Calculated properties

Calculations on the Rh-Pd-Zn compound RhPd₂Zn₅ in I4/mmm with r²SCAN yield a Pd–Zn nearest-neighbor distance of 2.61 Å, a Rh–Zn nearest-neighbor distance of 2.69 Å and a Zn–Zn nearest-neighbor distance of 2.69 Å.
With r²SCAN, we obtain for LaO(NO₃) (lanthanum oxide nitrate) in Pmmn a N–O nearest-neighbor distance of 1.22 Å and a La–O nearest-neighbor distance of 2.38 Å.
Calculations on BaBS₃ in P1 with r2SCAN+rVV10 yield a B–S nearest-neighbor distance of 1.68 Å, a S–S nearest-neighbor distance of 2.08 Å and a Ba–S nearest-neighbor distance of 3.14 Å.
With r²SCAN, we obtain for YAg in Cmcm an Ag–Ag nearest-neighbor distance of 2.97 Å and an Y–Ag nearest-neighbor distance of 3.07 Å.
With r2SCAN+U, we obtain for Ac₄MgCr₃O₁₂ (actinium magnesium chromium oxide) in P1̄ a Cr–O nearest-neighbor distance of 1.89 Å, a Mg–O nearest-neighbor distance of 2.02 Å and an Ac–O nearest-neighbor distance of 2.58 Å.
With r2SCAN+U, we obtain for PdCr₂O₆ (palladium chromium oxide) in Pnnm a Cr–O nearest-neighbor distance of 1.84 Å and a Pd–O nearest-neighbor distance of 1.97 Å.
With r²SCAN, we obtain for the Hf-Zn compound Hf₂Zn in I4/mcm a Zn–Zn nearest-neighbor distance of 2.41 Å and a Hf–Zn nearest-neighbor distance of 2.90 Å.
With r2SCAN+rVV10, we obtain for Al2Se2S in C2/m an Al–S nearest-neighbor distance of 2.30 Å and an Al–Se nearest-neighbor distance of 2.33 Å.
Calculations on Au2PdAl in Fmmm with r²SCAN yield a Pd–Al nearest-neighbor distance of 2.50 Å and an Au–Al nearest-neighbor distance of 2.61 Å.
Calculations on IrV5Te12 in Cm with r2SCAN+rVV10 yield a V–Te nearest-neighbor distance of 2.60 Å and an Ir–Te nearest-neighbor distance of 2.61 Å.
With r²SCAN, we obtain for HfZrN₂ (hafnium zirconium nitride) in P4/mmm a Hf–N nearest-neighbor distance of 2.28 Å and a Zr–N nearest-neighbor distance of 2.28 Å.
With r²SCAN, we obtain for tetragonal yttrium sulfofluoride an Y–F nearest-neighbor distance of 2.44 Å and an Y–S nearest-neighbor distance of 2.81 Å.
With r²SCAN, we obtain for Sr₂Zr₂Sb₂OF₂ in I4/mmm a Zr–O nearest-neighbor distance of 2.18 Å, a Sr–F nearest-neighbor distance of 2.52 Å and a Zr–Sb nearest-neighbor distance of 3.03 Å.
Calculations on RhPt4Zn5 in P4/mmm with r²SCAN yield a Rh–Zn nearest-neighbor distance of 2.59 Å and a Pt–Zn nearest-neighbor distance of 2.62 Å.
Calculations on NiAl (nickel monoaluminide) in R3̄ with r²SCAN yield a Ni–Al nearest-neighbor distance of 2.42 Å.
Calculations on CaBiVO₅ (calcium bismuth vanadium oxide) in Pbca with r²SCAN yield a V–O nearest-neighbor distance of 1.68 Å, a Bi–O nearest-neighbor distance of 2.11 Å and a Ca–O nearest-neighbor distance of 2.37 Å.
With r²SCAN, we obtain for YbNi₂As₂ (ytterbium nickel arsenide) in I4/mmm a Ni–As nearest-neighbor distance of 2.33 Å and an Yb–As nearest-neighbor distance of 3.11 Å.
With r2SCAN+rVV10, we obtain for Rb2LiCaCl5 in Cmc21 a Li–Cl nearest-neighbor distance of 2.27 Å, a Ca–Cl nearest-neighbor distance of 2.66 Å and a Rb–Cl nearest-neighbor distance of 3.16 Å.
With r²SCAN, we obtain for the Ti-W-Mn compound TiWMn in I4mm a W–Mn nearest-neighbor distance of 2.55 Å and a Ti–Mn nearest-neighbor distance of 2.61 Å.
With r²SCAN, we obtain for the Ir-Zn compound Ir₃Zn₄ in P6₃/m an Ir–Zn nearest-neighbor distance of 2.57 Å and a Zn–Zn nearest-neighbor distance of 2.61 Å.
With r2SCAN+U+rVV10, we obtain for CsCaCrCl₆ (cesium calcium chromium chloride) in P312 a Cr–Cl nearest-neighbor distance of 2.37 Å, a Ca–Cl nearest-neighbor distance of 2.71 Å and a Cs–Cl nearest-neighbor distance of 3.42 Å.
With r²SCAN, we obtain for the Sr-Y-Ag compound SrY₅Ag₆ in Cmmm an Y–Ag nearest-neighbor distance of 3.07 Å and a Sr–Ag nearest-neighbor distance of 3.26 Å.
With r²SCAN, we obtain for the Sc-Mg-Rh compound Sc₂MgRh in Fm3̄m a Sc–Mg nearest-neighbor distance of 2.91 Å and a Sc–Rh nearest-neighbor distance of 2.91 Å.
With r2SCAN+rVV10, we obtain for NH₄VO₂(SO₄)·3H₂O in P2₁ a H–O nearest-neighbor distance of 0.97 Å, a N–H nearest-neighbor distance of 1.02 Å, a S–O nearest-neighbor distance of 1.45 Å and a V–O nearest-neighbor distance of 1.60 Å.
With r2SCAN+rVV10, we obtain for C₁₂H₁₄N₄O₅ in P1̄ a H–O nearest-neighbor distance of 0.97 Å, a H–N nearest-neighbor distance of 1.01 Å, a C–H nearest-neighbor distance of 1.08 Å, a C–O nearest-neighbor distance of 1.25 Å, a C–N nearest-neighbor distance of 1.32 Å and a C–C nearest-neighbor distance of 1.37 Å.
With r2SCAN+rVV10, we obtain for GaPSe₄ in P2₁/c a P–Se nearest-neighbor distance of 2.22 Å and a Ga–Se nearest-neighbor distance of 2.40 Å.
With r²SCAN, we obtain for the Nb-Rh-In compound Nb₃Rh₂In₃ in P6̄2m a Nb–Rh nearest-neighbor distance of 2.74 Å and a Rh–In nearest-neighbor distance of 2.93 Å.
Calculations on the Sr-Ca-Zn-In compound SrCaZnIn in F4̄3m with r²SCAN yield a Ca–Zn nearest-neighbor distance of 3.36 Å, a Sr–In nearest-neighbor distance of 3.36 Å and a Sr–Zn nearest-neighbor distance of 3.36 Å.
Calculations on the Gd-Tl compound Gd₃Tl₅ in Cmcm with r²SCAN yield a Tl–Tl nearest-neighbor distance of 3.11 Å and a Gd–Tl nearest-neighbor distance of 3.12 Å.
With r²SCAN, we obtain for the Zr-Mn-Ni compound Zr₂MnNi₃ in P6₃/mmc a Ni–Ni nearest-neighbor distance of 2.46 Å, a Mn–Ni nearest-neighbor distance of 2.48 Å and a Zr–Ni nearest-neighbor distance of 2.87 Å.
With r²SCAN, we obtain for the Sc-Ir-Ga compound Sc₈IrGa₃ in P6₃mc a Sc–Ir nearest-neighbor distance of 2.60 Å and a Sc–Ga nearest-neighbor distance of 2.74 Å.
Calculations on PdGe2 in Fm-3m with r²SCAN yield a Pd–Ge nearest-neighbor distance of 2.60 Å.